When the (001) surface of Ni3P (Cmcm) (16.4 Å film) is calculated with DFT (PBEsol), the work function is 4.2 eV.
When the (10-10) surface of Co3Pd (P63/mmc) (8.9 Å film) is calculated with hybrid DFT (HSE06) (remark: doubtful: it includes the strain energy of another functional's geometry), the surface energy is 1.2 J/m².
We ran DFT (r2SCAN) on a (110) slab of Nb-Ru-In compound Nb$_2$Ru$_3$In (P4/mmm) (slab thickness = 6.7 Å) and found that its mean distance to the nearest neighbour is 2.626 Å, its distance between the film's outermost nuclei is 5.344 Å and its shortest distance between two atoms is 2.540 Å.
We ran hybrid DFT (HSE06) on the Mn-Co-Ni compound MnCoNi$_2$ (I4/mmm) and found that its calculated band gap is 0.0 eV.
We ran DFT (LDA) on a neutral Zr vacancy (VZr) (4-fold site) in Zr-Sn-Bi compound Zr$_6$SnBi$_2$ (P31m) (27-atom host supercell) and found that its density of states within about 0.4 eV of the Fermi level is 0.741 states/eV per atom.
We ran DFT (r2SCAN) on a neutral Cu-on-Te antisite (CuTe) (3-fold site) in strontium scandium copper telluride (SrScCuTe$_3$) (Cmcm) (36-atom host supercell) and found that its mean outward shift of the defect site's first shell of neighbours is -0.102 Å and its largest shift of a host atom is 1.229 Å.
When a Sb substitutional on Ge (SbGe) (site 1 of 2) in ordered Y$_4$Ge$_{2.5}$Sn$_{0.5}$ (I-4) (1 in every 10 substituted) is calculated with vdW-DF2, the substitution energy is -0.1 eV.
When a neutral Ru-on-Al antisite (RuAl) (site 2 of 2) in barium ruthenium aluminum oxide (Ba$_2$RuAlO$_6$) (R-3m) (40-atom host supercell, chemical potentials taken from the elemental phases) is calculated with DFT (PBEsol) (remark: not the ground state; doubtful), the defect formation energy is 4.4 eV.
We ran TM on a (110) slab of beryllium zinc telluride (BeZnTe$_2$) (I-42d) (slab thickness = 6.2 Å) and found that its electron affinity is 3.9 eV.
We ran hybrid DFT (HSE06) on the (10-10) surface of RhNiP (P-62m) (10.2 Å film) and found that its density of states within about 0.2 eV of the Fermi level is 0.293 states/eV per atom.
We ran r2SCAN0 on an As substitutional on O (AsO) (4-fold site) in barium lanthanum tantalum oxide (Ba$_2$LaTaO$_6$) (C2/m) (1 in every 24 substituted) and found that its calculated gap between filled and empty levels is 2.862 eV, its net spin moment of the cell is 1 μB and its largest spin moment on one atom is 0.344 μB.
We ran MEAM (force field) on a (100) slab of V-Pd compound V$_5$Pd$_7$ (C2/m) (slab thickness = 12.2 Å) and found that its surface energy is 2.3 J/m².
We ran hybrid DFT (HSE06) on a Ga substitutional on In (GaIn) in orthorhombic lanthanum indium oxide (1 in every 8 substituted) and found that its calculated widest gap near the Fermi level is 4.414 eV and its calculated gap between filled and empty levels is 4.414 eV.
When a neutral Ni-on-Ir antisite (NiIr) in Y-Sc-Ir-Ni compound YScIrNi (F-43m) (32-atom host supercell, chemical potentials taken from the elemental phases) is calculated with PET-OMat-S (machine-learned potential), the defect formation energy is 1.1 eV.
We ran hybrid DFT (HSE06) on a neutral Zr vacancy (VZr) (14-fold site) in Zr-Mn-In compound Zr$_6$MnIn$_2$ (P-62m) (27-atom host supercell) and found that its density of states within about 0.4 eV of the Fermi level is 0.728 states/eV per atom.
We ran BLYP on Cu substituting for Co in La3CoSn (Pm-3m) (1 in 8) (remark: doubtful: it includes the strain energy of another functional's geometry) and found that its substitution energy is 0.3 eV.
We ran DFT (r2SCAN) on a (100) slab of Ta-W-Mo compound TaW$_5$Mo (Fmm2) (slab thickness = 7.9 Å) and found that its surface energy is 4.0 J/m².
When a neutral Y vacancy (VY) in Y-Rh-Pd compound Y$_2$RhPd (P4/mmm) (32-atom host supercell) is calculated with hybrid DFT (HSE06), the density of states within about 0.4 eV of the Fermi level is 0.455 states/eV per atom.
We ran vdW-DF2 on a (110) slab of V-Cr-Mn compound V$_2$CrMn (Fm-3m) (slab thickness = 6.1 Å) and found that its calculated band gap is 0.0 eV.
When a (10-10) slab of Bi2 Ge1 Zr6 (P-62m) (slab thickness = 19.8 Å) is calculated with DFT (LDA), the work function is 4.1 eV.
We ran hybrid DFT (HSE06) on the Zn-Al compound ZnAl$_3$ (C2/m) (remark: doubtful: it includes the strain energy of another functional's geometry) and found that its energy of formation is 0.0 eV per atom.
When a neutral Ir vacancy (VIr) in Ta-Ir-Ga compound Ta$_2$IrGa$_3$ (P6$_3$/mmc) (36-atom host supercell, chemical potentials taken from the elemental phases) is calculated with r2SCAN+SOC (remark: doubtful: it includes the strain energy of another functional's geometry), the defect formation energy is 1.7 eV.
When cerium titanium oxide (CeTi$_2$O$_6$) (P-31m) is calculated with DFT (PBEsol), the mean electron mass is 3.95 electron masses.
We ran r2SCAN+D3(BJ) on a neutral As vacancy (next to 6 Hf) in SrHf3As4 (P63/mmc) (48-atom cell, from the pure elements) and found that its defect formation energy is 3.3 eV.